First-principles data

amorphous In-Ga-Zn-O (In:Ga:Zn = 4:2:3), O atom (neighbours In at 2.05 Å (which has 5 O), In at 2.06 Å (5 O), In at 2.14 Å (5 O); 2.54 Å from the defect) at an O vacancy holding one H (charge -1; as H on metal; the missing O was bonded to 3 In and 1 Zn; nearest metals In at 1.9 Å, In at 2.2 Å, In at 2.2 Å, In at 2.4 Å and Zn at 2.9 Å) by DFT-r2SCAN (remark: such values missed their lab check; a learned potential made the glass; it may ionize in a larger cell; metals trap two of the electrons, and in HSE06 such forms are almost never as stable as charge +1) => nuclear quadrupole coupling constant C_Q of ¹⁷O 3.07 MHz, EFG tensor asymmetry 0.27
amorphous In-Ga-Zn-O (In:Ga:Zn = 2:2:1), O atom (bonded to 2 In and 2 Zn; 3.57 Å from the defect) at interstitial H (charge +1; as a hydroxyl; nearest metals In at 2.5 Å, In at 2.7 Å, In at 2.7 Å, In at 2.7 Å and Zn at 2.7 Å) by LAK on r2SCAN geometries (remark: such values missed their lab check; a learned potential made the glass; includes a lasting rearrangement of the glass) => nuclear quadrupole coupling constant C_Q of ¹⁷O 2.59 MHz
low-density amorphous InGaZnO₄ (5.24 g/cm³), O atom (bonded to 2 Ga and 1 Zn; 3.52 Å from the defect) at interstitial H (charge -1; as H on metal; nearest metals In at 1.8 Å, In at 1.9 Å, Zn at 2.6 Å, Ga at 2.8 Å and In at 3.4 Å) by HSE06 on r2SCAN geometries (remark: such values missed their lab check; a learned potential made the glass; usually not the lowest form at this charge; includes a lasting rearrangement of the glass) => nuclear quadrupole coupling constant C_Q of ¹⁷O 5.30 MHz
amorphous In-Ga-Zn-O (In:Ga:Zn = 3:1:2), O atom (bonded to 1 In, 1 Ga and 1 Zn at 1.84 to 2.09 Å), pristine structure from quench run 1 by HSE06 on r2SCAN geometries (remark: such values missed their lab check; a learned potential made the glass) => nuclear quadrupole coupling constant C_Q of ¹⁷O 5.77 MHz